Li10Hf2MoN8 (lithium hafnium molybdenum nitride) [P21]
functional: DFT-r2SCAN
volume: 10 Å3/atom

Ba2CaCl6 [Immm]
functional: r2SCAN+rVV10
total magnetic moment per atom: 0.0 μB per atom

Hf3SnC (hafnium tin carbide) [Pm-3m]
functional: DFT-PBEsol
volume: 18 Å3/atom

CsCuI2 [I-4m2], no spin
functional: r2SCAN+rVV10
crystal density: 5.23 g/cm^3
cohesive energy: 2.92 eV/atom

ThAsTe [P4/nmm]
functional: r2SCAN+rVV10
crystal density: 8.81 g/cm^3
energy above the convex hull of competing phases: 12 meV per atom
cohesive energy: 5.34 eV/atom
DOS at the Fermi level: 0.21 per eV per atom

α-TeO2 [P41212]
functional: DFT-HSE06
calculated bandgap energy: 4.2 eV
experiment: optical gap = 3.75 eV (α)

Tl3AsO4 [Imm2]
functional: r2SCAN+rVV10
crystal density: 8.29 g/cm^3
energy above the convex hull of competing phases: 27 meV per atom
cohesive energy: 3.86 eV/atom

LiPdH3 [Pm-3m]
functional: DFT-r2SCAN
formation energy: -0.3 eV/atom

AgSiP [R3m]
functional: DFT-HSE06
calculated bandgap energy: 1.4 eV

Na2SrSbH [P42/mmc]
functional: r2SCAN+rVV10
electron density-of-states effective mass: 0.38 mₑ
m*_e along the lightest axis: 0.32 mₑ
maximum directional electron effective mass: 0.56 mₑ
CB to CB+1 separation ΔE at the CBM k-point: 0.81 eV
m*_DOS,h: 1.22 mₑ
effective hole mass m_h* along the direction of smallest mass: 0.33 mₑ

buckhornite (Pb2BiAuTe2S3)
functional: r2SCAN+rVV10
crystal density: 8.16 g/cm^3
energy above the convex hull of competing phases: -7 meV per atom
cohesive energy: 3.41 eV/atom
DOS at the Fermi level: 0.07 per eV per atom
experiment: density = 8.34 g/cm³ (buckhornite, orthorhombic, calculated from X-ray cell)

Zr2AlC MAX phase [P63/mmc]
functional: DFT-PBEsol
calculated bandgap energy: 0.0 eV

BaCuSi [P213]
functional: r2SCAN, from the optical spectrum
Drude plasma frequency: 2.07 eV

NaBeN (sodium beryllium nitride) [P63/mmc]
functional: DFT-r2SCAN
crystal density: 2.54 g/cm^3
energy above the convex hull of competing phases: 77 meV per atom

TaMoAs2 (tantalum molybdenum arsenide) [P-6m2]
functional: DFT-r2SCAN
total magnetic moment per atom: 0.0 μB per atom

SrZn2Ge2O7 [Pmn21]
functional: DFT-r2SCAN
crystal density: 4.66 g/cm^3
energy above the convex hull of competing phases: 65 meV per atom
cohesive energy: 4.71 eV/atom

Sb(OH)F2 [Cc]
functional: DFT-r2SCAN
crystal density: 4.17 g/cm^3
energy above the convex hull of competing phases: 40 meV per atom
cohesive energy: 3.74 eV/atom

CsAu2F7 (cesium gold fluoride) [P1]
functional: DFT-r2SCAN
crystal density: 5.72 g/cm^3
cohesive energy: 2.99 eV/atom

GeSi [Pmma]
functional: DFT-r2SCAN
crystal density: 3.91 g/cm^3
energy above the convex hull of competing phases: 10 meV per atom
cohesive energy: 4.26 eV/atom

KNbSiO5 [P41]
functional: DFT (LDA)
formation energy: -3.0 eV/atom

Mg2P2Se6 [P21/c]
functional: r2SCAN+rVV10
formation energy: -0.6 eV/atom

HfRuP [P-62m]
functional: DFT-r2SCAN
formation energy: -1.1 eV/atom

TbBi [Fm-3m]
functional: PBEsol, quasi-harmonic to first order
mean linear CTE (300–1000 K, PBEsol): 11.1 ppm/K
average linear thermal expansion coefficient at 300 K (PBEsol): 11.0 ppm/K
average Grüneisen parameter at 300 K (PBEsol): 1.47
PBEsol thermal pressure coefficient at 300 K: 1.96 MPa/K
experiment: linear thermal expansion coefficient = 9.8 10⁻⁶/K (300 K)

KAg2P [I4/mmm]
functional: r2SCAN+rVV10
remark: without LO-TO splitting
maximum zone-center phonon frequency (no LO-TO splitting): 303 1/cm

potassium nonahydridorhenate [P-62m]
functional: DFT-HSE06
calculated bandgap energy: 6.5 eV

Ba-In-Sn compound BaInSn [P-6m2]
functional: DFT-r2SCAN
electron-phonon resistivity at 300 K: 107 μΩ·cm

ScGa3O3N2 [P63/mmc]
functional: DFT-HSE06
calculated bandgap energy: 3.9 eV

ZrPtGe (zirconium platinum germanide) [Pnma]
functional: r2SCAN+D4
crystal density: 11.68 g/cm^3
DOS at the Fermi level: 0.067 per eV per atom

Cs2PdP2 (cesium palladium phosphide) [Cmcm]
functional: r2SCAN+rVV10
formation energy: -0.4 eV/atom

LaPdH4 (lanthanum palladium hydride) [Cmcm]
functional: DFT-PBEsol
crystal density: 6.73 g/cm^3
DOS at the Fermi level: 0.15 per eV per atom

sodium thioantimonate [I-43m]
functional: r2SCAN, of the electrons alone, at long wavelengths
double refraction: 0.000
refraction index: 2.116

BaTaNbO6 (barium tantalum niobium oxide) [P-6]
functional: PBEsol, at 300 K with vibrations
PBEsol volume at 300 K including vibrational effects: 15.47 Å3/atom